According to rev-vdW-DF2, the reaction Cu(hfac)(vtms)* → Cu(CF3C(O)CC(CF3)O)(vtms)* + H* on Al-terminated θ-CuAl2(001) precovered with 1.6 hfac per nm² (1.83 nm² cell, hfac: hexafluoroacetylacetonate, vtms: vinyltrimethylsilane, SiC5H12) (remark: this method missed its lab check on clean surfaces' barriers; the surface itself rearranges; the layer rearranges into a higher form than its reference, and a lower one may exist; it binds differently on the clean surface) has a transition-state destabilization relative to the clean surface, both energies referenced to the gas (positive = less stable) of 1.53 eV. According to r2SCAN+rVV10//rev-vdW-DF2, the reaction Ru(acac)2(CO)2(g) + 2 Al(CH3)3(g) → Ru(s) + 2 Al(acac)(CH3)2(g) + CH3CCH(g) + HCHO(g) + 1/2 O2(g) (acac: acetylacetonate) (remark: this method missed its lab check, putting depositions too far uphill) has a ΔE<sub>elec</sub> of reaction of 0.59 eV, a reaction Gibbs energy at 200 °C with all gaseous species at partial pressures of 1 bar of -0.34 eV, a reaction Gibbs energy at 300 °C with all gaseous species at partial pressures of 1 bar of -0.52 eV and a reaction Gibbs energy at 400 °C with all gaseous species at partial pressures of 1 bar of -0.70 eV. At the r2SCAN ΔSCF on r2SCAN+rVV10 geometries level, a surface O atom (bonded to H, and to Hf of the adsorbate; donating an H bond to Cl; level with the adsorbate-free surface's top heavy atom) beside reacted HfCl4 (split into Cl3HHfO (with OH from the slab, on O) and Cl (on Ge)) on germanium (100) surface (2×1) whose dimers each carry one hydrogen atom and one OH group, with all the groups on the same side of the row (adsorbed at a surface density of 0.78 × 10¹⁴ per cm²) (remark: its lab check passed, but had no case like this; other products may be lower) shows a BE(O 1s) relative to E<sub>vac</sub> of the surface prior to adsorption (single-line experimental calibration) of 536.04 eV. At the r2SCAN molecular dynamics level, the recoil ejection of Cl from the surface of (100)-oriented molybdenum with 7.6 × 10¹⁴ chlorine atoms/cm² added to its bare surface (4.761 eV Cl recoil perpendicular to and away from the surface, outermost site, 2 Cl–Mo surface bonds, cell area 0.79 nm², 0 K, one run) shows a local moment μ_Cl (within atomic spheres, t = 10.32 fs) of 0.00 Bohr magnetons, a local moment μ_Cl (within atomic spheres, t = 22.79 fs) of 0.00 Bohr magnetons, a local moment μ_Cl (within atomic spheres, t = 37.9 fs) of 0.00 Bohr magnetons, a local moment μ_Cl (within atomic spheres, t = 53.11 fs) of 0.00 Bohr magnetons and a local moment μ_Cl (within atomic spheres, t = 74.75 fs) of 0.34 Bohr magnetons. According to HSE06, Ca on Ga's site with added H near the interface of Al2O3 on GaN(0001) (3.3 Å into the GaN from interface 1, the Ga face, (0001), of GaN against Al2O3) (remark: one site in one model; a metastable level; its depth differs with its charge; this method missed its lab check) has a thermodynamic charge-state transition energy (+1/0) from the valence band top of GaN of 0.09 eV. At the r2SCAN molecular dynamics level, one impact of a neutral 50 eV Ar atom on initially bare TiN(100), after adding 8.4 Cl per nm² (normal-incidence trajectory aimed 0.1 Å off the highest atom (Cl), 0.10 Å from Cl at height 2.2 Å above the top and 0.10 Å from top-level Ti, slab at 0 K, depths from the highest host atom, positive downward) (remark: one trajectory, not a mean) shows a distance from the projectile to the nearest atom at 45.4 fs of 2.76 angstrom, a distance from the projectile to the nearest atom at 70 fs of 2.80 angstrom, a distance from the projectile to the nearest atom at 94.6 fs of 3.06 angstrom, a distance from the projectile to the nearest atom at 119.5 fs of 3.26 angstrom, a distance from the projectile to the nearest atom at 164 fs of 3.79 angstrom and a distance from the projectile to the nearest atom at 186.5 fs of 4.06 angstrom. At the r2SCAN+rVV10 level, the reaction Zr* + 4 F* + Ga(NMe2)3(g) → Zr vacancy + ZrF3(NMe2)(g) + GaF(NMe2)2(g) at a top Zr atom (originally bonded to 6 F; already out on the surface, 6.4 Å from its lattice site) on F-terminated m-ZrO<sub>2</sub>(-111) (18.0 F nm⁻²) (rebuilt surface structure, A<sub>cell</sub> = 1.33 nm²) (remark: this method missed its lab check on which materials etch; the surface has many rebuilt forms, and lower ones may exist; the surface is metastable, as it has a lower form) shows an overall reaction energy, normalized per atom removed of 2.92 eV. At the r2SCAN+rVV10 level, the reaction Te-O + H2O → Te-OH + H-O of one molecule with one Te-O bond in amorphous TeO2 (at one 2.13 Å bond picked for a low transition state, with the attacked Te bonded to 4 O, and the leaving O to 2 Te at an angle of 112° to the bond) (remark: barely checked against measurements; a learned potential made the glass; probably about 0.2 eV too low, to judge by coupled cluster on molecules; a higher saddle may lie on the way) shows an energy of the activated complex relative to the free gas and the bare glass of 0.05 eV. According to r2SCAN, the Σ5 (310)[001] symmetric tilt coincidence-site-lattice boundary in CsCl-type RhAl with Ge occupying the Al site (solute coverage of one atom per 0.84 nm²) (remark: not checked against measurements) has an impurity segregation energy at the most favourable site with respect to a substitutional lattice site in bulk RhAl (negative = exothermic) of -0.74 eV. According to HSE06, N on O's site next to Sc on Hf's site in monoclinic HfO2 (space group P21/c) (in its lowest form at each charge) (remark: the spin is unsure; not checked against measurements) has a minimum eigenvalue of the elastic dipole tensor P(q = +2), electron chemical potential at the VBM (positive for a defect that expands the host) of -3.5 eV, an intermediate principal value of the force dipole tensor (elastic dipole, positive for dilation of the crystal) in the +2 charge state, E<sub>F</sub> at the valence band top of 2.3 eV and a most positive principal value of the elastic dipole tensor for charge state +2, Fermi level pinned at the VBM (positive for an expansive defect) of 10.0 eV. According to PBEsol ΔSCF on r2SCAN+rVV10 geometries, a C atom (bonded to 2 H and 2 C; one of 2 alike) of intact adsorbed (benzene)(1,3-cyclohexadiene)ruthenium on bare (110)-oriented tungsten surface (adsorbed at a surface density of 0.88 × 10¹⁴ per cm²) (remark: its lab check passed, but had no case like this; partly dissociated, with a bond stretched by over 18%) has a C 1s core-level binding energy relative to E<sub>F</sub> (calibrated against one experimental peak) of 285.07 eV. According to r2SCAN, an O atom (bonded to 3 Ga; 2.76 Å from the defect) at an O vacancy with one H 2.8 Å away (charge -1; as H on metal; the missing O was bonded to 3 Ga; the metals nearest to the vacant site are Ga at 1.5 Å, Ga at 1.6 Å, Ga at 2.3 Å, Ga at 2.9 Å and Ga at 3.1 Å) in non-crystalline Ga-Zn oxide of metal composition Ga:Zn = 5:1 (remark: such values missed their lab check; a learned potential made the glass; metals trap two of the electrons) has a C_Q (e²qQ/h) of ¹⁷O of 6.12 MHz and an EFG tensor asymmetry of 0.53. At the r2SCAN+rVV10 on rev-vdW-DF2 geometries level, an ordered monolayer of the alcohol C18H38O (R-OH → RO* + H*, R = octadecyl, H* on a surface anion) on Al<sub>2</sub>O<sub>3</sub>(1-102) (α phase, clean surface) (packing density 2.74 molecules/nm², 2 per supercell) (remark: this kind of calculation missed its lab check; such changes were mostly too negative) shows a coating-induced vacuum level shift without band bending of -0.57 eV. According to ωB97M-V//r2SCAN+rVV10, the reaction SiCl2(g) + CH3* → CH2(SiHCl2)* (insertion in a surface bond) at a surface Si atom on otherwise H-terminated 3C-SiC(001)-(2×1) surface (Si-H at a neighbouring site, 1.52 nm² periodic surface cell) (remark: not checked against measurements) has an activation barrier relative to the adsorbed state of 2.23 eV, a ΔE‡ measured from the infinitely separated reactants of 1.80 eV, a ΔE‡_rev of 3.59 eV and an energetic span of the reaction path (largest rise from any state to a later one) of 2.23 eV. According to r2SCAN+rVV10, N<sub>2</sub> on clean GaAs(110) (non-dissociative adsorption, θ = 0.74 nm⁻²) (remark: this method missed its lab check) has an adsorption energy E<sub>ads</sub> (negative = exothermic) of -0.18 eV. According to PBEsol, the polar o-phase of ZrO<sub>2</sub> (Pca2₁) (epitaxially strained to the (101) plane of the polar phase at +2% biaxial strain, in its own lowest-energy orientation) (remark: not checked against measurements) has a relative energy (polar Pca2_1 film = 0) of 0.0 meV per formula unit. According to LAK on r2SCAN geometries, an In atom (neighbours O at 2.06, 2.12, 2.14 and 2.37 Å; nearest metal Zn at 2.80 Å; 1.93 Å from the defect) with the most spin in its sphere at an O vacancy with one H 3.1 Å away (charge 0; as H on metal; the missing O was bonded to 2 Ga and 1 Zn; the metals nearest to the vacant site are In at 1.9 Å, Zn at 2.2 Å, Ga at 2.7 Å, In at 3.0 Å and Ga at 3.1 Å) in amorphous In-Ga-Zn-O (In:Ga:Zn = 1:1:2) (remark: a learned potential made the glass; it may ionize in a larger cell; this form is never the stable one in HSE06) has a s-orbital spin population in the atom's PAW sphere of 0.135 electrons, a p-projected spin density integrated over the atomic PAW sphere of 0.081 electrons and a spin-up minus spin-down d occupation in the atom's PAW sphere of 0.004 electrons. At the RPBE//rev-vdW-DF2 level, the reaction RhF6* → RhF5* + F* on Si-terminated MnP-type RhSi(011) (axes b < a < c) precovered with 3.8 N(CH3)2 per nm² (A = 1.58 nm²) (remark: the layer rearranges into a higher form than its reference, and a lower one may exist) shows an activation barrier relative to the adsorbed reactant of 0.10 eV. According to HSE06-D3(BJ)//r2SCAN+rVV10, the ligand transfer F* + Ga(NMe2)3 → NMe2* + GaF(NMe2)2, which hands NMe2 to a top Si atom (originally bonded to 3 O and 1 F) on F-covered α-cristobalite SiO<sub>2</sub>(101), 4.9 F per nm² (cell area 1.63 nm²) (remark: not checked against measurements) has an adsorption energy before reaction (negative if bound) of -0.61 eV, a reaction energy from the separated reactants to the separated products of -0.11 eV, a ΔE<sub>rxn</sub> (separated reactants → adsorbed products, before desorption) of -0.80 eV and an E<sub>des</sub>(product) of 0.68 eV. According to transition-state theory with Eckart tunneling on ωB97M-V//ωB97X-D3(BJ), the abstraction (PhEt)Ru(C4H6) + NH<sub>2</sub> → Ru(cyclo[C(CHCH<sub>3</sub>)CHCHCHCHCH])(CH<sub>2</sub>CHCHCH<sub>2</sub>) + NH<sub>3</sub> in the gas phase (PhEt: ethylbenzene) (remark: not checked against measurements) has a log10 of the ratio of reaction rate to collision rate at 100 °C in the high-pressure limit of -6.6, a log10 of the ratio of reaction rate to collision rate at 200 °C in the high-pressure limit of -6.3, a log10 of the ratio of reaction rate to collision rate at 300 °C in the high-pressure limit of -6.0 and a log10 of the ratio of reaction rate to collision rate at 400 °C in the high-pressure limit of -5.7. According to r2SCAN, a complex of a Be substitutional on Ga and a C substitutional on O in monoclinic gallia (charge +1, at a 4-fold site of Ga, 4-fold site of Ga and a 3-fold site of O, C1 symmetry, local vibrational mode: the 3rd highest of 3, shared by the defect's Be and C) (remark: its lab check passed, but had no case like this) has a harmonic vibrational frequency of 1011 cm⁻¹, a harmonic LVM frequency (defect carbon as ¹³C instead of ¹²C) of 1003 cm⁻¹ and a harmonic LVM frequency with one ¹⁶O located 1.55 Å from the defect Be replaced by ¹⁸O of 1004 cm⁻¹. According to PBE0-D3(BJ)//ωB97X-D3(BJ), gaseous BCl2(NC4H8) (name: dichloro(pyrrolidino)borane) (remark: not checked against measurements; the ion is at best metastable; a dipole-bound anion wouldn't show in this basis) has an adiabatic electron affinity EA_ad of -0.55 eV. At the LDA level, rutile TiO2 with 4 Sb for Ti and 1 Ti vacancy in 12 formula units (lowest arrangement found, stress-free, space group Pmm2, the ideal rutile cell's axes a ≤ b, single domain at 0 K and fixed strain) (remark: the same calculation in r2SCAN+rVV10 missed its lab check; the rutile cell can't hold a distortion that may lower it; functionals disagree over twofold along one direction; the cell is polar, so this may be a frozen ferroelectric's response; undoped rutile TiO2 comes out much too soft) shows an isotropic average of the static dielectric tensor of 79.9, a static relative permittivity along the a axis of 80.9, a total (electronic + ionic) dielectric constant along b of 80.9 and a c-axis static κ of 77.7. At the r2SCAN molecular dynamics level, one impact of a neutral 5 eV Cl atom on one-layer-thick 2D WS<sub>2</sub> (incident along the normal, aimed at a point 0.1 Å from the highest W atom, on a line that passes 1.77 Å from S at the top and 1.80 Å from S at the top, slab at 0 K) (remark: not checked against measurements; one trajectory, not a mean) shows a number of broken bonds remaining in the slab of 0.00.